* Hg4S2SeTe (space group R3m): PET-MAD-S 1.6 (machine-learned potential) Hill shear modulus 13.14 GPa, isotropic Young's modulus in the Voigt–Reuss–Hill (VRH) scheme 35.98 GPa, single-crystal elastic constant C11 68.62 GPa, single-crystal elastic constant C12 36.19 GPa, single-crystal elastic constant C13 31.76 GPa, single-crystal elastic constant C33 76.67 GPa
* Ba2AuP (space group Fm-3m, cubic): PET-OMat-S (machine-learned potential) Hill shear modulus 18.47 GPa, isotropic Young's modulus in the Voigt–Reuss–Hill (VRH) scheme 47.39 GPa, single-crystal elastic constant C11 75.56 GPa, single-crystal elastic constant C12 16.82 GPa, single-crystal elastic constant C44 13.42 GPa, Hill-averaged Poisson ratio 0.283
* Ta2Nb3V (space group R-3m, rhombohedral): PET-OMAD-S (machine-learned potential) Hill shear modulus 34.02 GPa, isotropic Young's modulus in the Voigt–Reuss–Hill (VRH) scheme 95.68 GPa, highest Γ-point phonon frequency of the simulation cell 334.3 cm⁻¹, alloy formation enthalpy from the Fd-3m parent compounds TaV2 and TaNb2 31.47 meV/atom, Hill-averaged Poisson ratio 0.406, polycrystalline P-wave velocity 4.402 km s⁻¹
* CuSiSbS (space group R3m, rhombohedral): PBEsol Hill shear modulus 35.93 GPa, isotropic Young's modulus in the Voigt–Reuss–Hill (VRH) scheme 92.23 GPa, single-crystal elastic constant C11 130.5 GPa, single-crystal elastic constant C12 47.28 GPa, single-crystal elastic constant C13 33.69 GPa
* Ta2NbMoC3 (space group R3m): SevenNet-l3i5 (machine-learned potential) Hill shear modulus 94.95 GPa, isotropic Young's modulus in the Voigt–Reuss–Hill (VRH) scheme 253.6 GPa, single-crystal elastic constant C11 396.9 GPa, single-crystal elastic constant C12 196.9 GPa, single-crystal elastic constant C13 188.8 GPa, single-crystal elastic constant C33 370.6 GPa
* Sr2ZnAgP2 (space group P-6m2, hexagonal): PET-OMat-S (machine-learned potential) Hill shear modulus 25.93 GPa, isotropic Young's modulus in the Voigt–Reuss–Hill (VRH) scheme 66.92 GPa, single-crystal elastic constant C11 96.83 GPa, single-crystal elastic constant C12 48.69 GPa, single-crystal elastic constant C13 31.99 GPa, single-crystal elastic constant C33 70.96 GPa
* CuAu-ordered CuGaS2 (space group P-4m2): PET-OMAD-S (machine-learned potential) Hill shear modulus 33.72 GPa, isotropic Young's modulus in the Voigt–Reuss–Hill (VRH) scheme 89.17 GPa, single-crystal elastic constant C11 138.1 GPa, single-crystal elastic constant C12 42.59 GPa, single-crystal elastic constant C13 69.89 GPa, single-crystal elastic constant C33 112.1 GPa
* MgCd2STe2 (space group Cm, monoclinic): r2SCAN Hill shear modulus 15.24 GPa, isotropic Young's modulus in the Voigt–Reuss–Hill (VRH) scheme 41.08 GPa, Hill-averaged Poisson ratio 0.348, polycrystalline P-wave velocity 3.693 km s⁻¹, speed of sound (shear waves, polycrystal) 1.783 km s⁻¹